DFT results

At the DFT-r2SCAN level, the (111) surface of cubic Ag2O [Pn-3m] (ending in O over 4 Ag) shows an outer atoms move out from slab middle (O) of -0.15 Å. According to r²SCAN+U, the (010) FeO9P3 surface [Cc] (FeO termination above O) has an outer atoms move out from slab middle (O) of 0.17 Å and an outer atoms move out from slab middle (Fe) of -0.67 Å. According to DFT-r2SCAN, the (110) Co2InY2 surface [Cmmm] (Y termination above Co) has an outer atoms move out from slab middle (Y) of -0.20 Å. According to r²SCAN+rVV10, the (1-10) C18H28Cl4N4O10S2Zn surface [P-1] (H (out of CHS) termination above H (out of CH), H, C (out of CH), CH (out of COH), half a layer of H, N, H (out of CH), Cl, C (out of CH), half a layer of H, O (out of COH), H, Cl, O, H (out of CH), H, CH2, C (out of CH), CH, H, CS (out of CHS) and C2O2) has an outer atoms move out from slab middle (H) of -0.08 Å. According to r²SCAN+rVV10, the (010) C7H9Cl4Hg2NO surface [P-1] (Hg termination above Cl) has an outer atoms move out from slab middle (Hg) of -0.85 Å. According to r²SCAN+rVV10, the (110) Ag2HgI4 surface [I-4] (half a layer of AgI2 termination above I) has an outer atoms move out from slab middle (Ag) of -0.38 Å. According to DFT-r2SCAN, the (201) Mg3O4Zn surface [Cmmm] (Mg3O4Zn termination above Mg3O4Zn) has an outer atoms move out from slab middle (O) of 0.02 Å, an outer atoms move out from slab middle (Mg) of -0.02 Å and an outer atoms move out from slab middle (Zn) of -0.02 Å. At the DFT-r2SCAN level, the (0001) surface of Sc2GeS [R-3m] (ending in half a plane of S over Sc) shows an outer atoms move out from slab middle (S) of -0.14 Å. At the r²SCAN+rVV10 level, the (20-1) Se6Sn2Te surface [C2/m] (3 Se termination above Sn2Te) shows an outer atoms move out from slab middle (Se) of 0.00 Å. According to DFT-r2SCAN, the (110) surface of A15 V3Ge [Pm-3n] (ending in half a plane of Ge over V) has an outer atoms move out from slab middle (Ge) of -0.10 Å. At the DFT-r2SCAN level, the (0001) B2CCe surface [R-3m] (half a layer of Ce termination above Ce and B6C3) shows an outer atoms move out from slab middle (Ce) of -0.25 Å. At the DFT-r2SCAN level, the (111) spinel CuS4Ti2 surface (half a layer of Ti termination above Cu) shows an outer atoms move out from slab middle (Ti) of -0.51 Å. According to DFT-r2SCAN, the (001) O7Sr3Zr2 surface [I4/mmm] (O termination above Sr) has an outer atoms move out from slab middle (O) of -0.03 Å. According to DFT-r2SCAN, the (11-1) B2Mg3O8Pd surface [C2/m] (O termination above 2 O) has an outer atoms move out from slab middle (O) of -0.11 Å. According to r²SCAN+U, the (11-20) rhombohedral F3Fe surface (2 F termination above F) has an outer atoms move out from slab middle (F) of 0.37 Å. At the DFT-r2SCAN level, the (10-12) As2SrZn2 surface [P-3m1] (As termination above Zn) shows an outer atoms move out from slab middle (As) of 0.03 Å.